Calculated properties

atomic phosphorus on Ru(10$\bar{1}$0), 1.4 P atoms per nm², energetically preferred site | r2SCAN+rVV10 on rescaled rev-vdW-DF2 geometries (remark: the same calculation in rev-vdW-DF2 missed its lab check on pure metals) | adsorption energy (P taken from gaseous PH3 minus 3/2 H2, negative if exothermic): -2.71 eV
clean GaAs(001)-c(4×4)β, reaction InCl(g) → InCl* (adsorption of a growth species), 1.28 nm² cell | r2SCAN+rVV10 (remark: not checked against measurements; a bond of the slab itself opens) | adsorption energy (negative if bound): -1.02 eV
one NO molecule on free-standing nanoporous graphene (one C6 ring removed, 6 edge atoms each passivated by one H) | RPBE-D3(0) on r2SCAN+rVV10 geometries (remark: r2SCAN+rVV10 missed its lab check on the few such cases measured) | adsorption energy (in its physisorption well, negative if bound): -0.182 eV